Calculated properties

compound & symmetry & method & result \\
\hline
MnV2O3(OH)3 & P1 & r²SCAN+U+rVV10 & volume per atom 9.4 Å3/atom \\
tetragonal Pb2MgLiCs5 & I-4m2, no. 119 & r2SCAN & calculated E_g 0.00 eV \\
hexagonal Ni2ZrLuP2 & P63/mmc, no. 194 & r2SCAN & formation enthalpy -1.27 eV atom⁻¹ \\
tetragonal Au2SrO2 & I41/amd, no. 141 & r2SCAN & crystallographic density D_x 9.73 g/cm3; formation energy ΔE_cp relative to the most competing phases 158 meV atom⁻¹; E_coh 4.10 eV atom⁻¹ \\